Calculated properties

| Formula | Symmetry | Case | Functional | Remark | Result |
|---|---|---|---|---|---|
| hexagonal C3Sn3N8 | P-6, #174 | under an applied pressure of 10 GPa | GGA-PBE | - | volume 10.0 Å³/atom |
| Pb2SSe | R-3m | +4.5% biaxial strain in the (0001) plane | GGA-PBEsol | without LO-TO splitting | highest zone-center phonon frequency 176 cm-1 |
| trigonal HgCdSe2 | P3m1, #156 | under an applied pressure of 2 GPa | GGA-PBE | - | volume 29.0 Å³/atom |
| rhombohedral KLiTa2O6 | R3, #146 | - | LDA | doubtful: it includes the strain energy of another functional's geometry | formation energy -2.95 eV/atom |